Simulation summary

Formula; Symmetry; Theory; Result
trigonal Bi4GeS7; P-3m1; r²SCAN+rVV10; "Bi 6s orbital occupancy per atom 2.0; DOS-weighted average of E − E_VBM over occupied Bi 6s states -10.18 eV; Bi 6p orbital occupancy per atom 2.2; Ge 4s orbital occupancy per atom 1.9; DOS-weighted average of E − E_VBM over occupied Ge 4s states -6.35 eV; Ge 4p orbital occupancy per atom 1.8"
Y4AuBiSe2; P2/m; r²SCAN+rVV10; "orbital-resolved DOS at E_F for Y 4d (eV⁻¹ per Y atom) 0.74; orbital-resolved DOS at E_F for Au 5d (eV⁻¹ per Au atom) 0.060; orbital-resolved DOS at E_F for Bi 6s (eV⁻¹ per Bi atom) 0.005; orbital-resolved DOS at E_F for Bi 6p (eV⁻¹ per Bi atom) 0.12; orbital-resolved DOS at E_F for Se 4p (eV⁻¹ per Se atom) 0.074"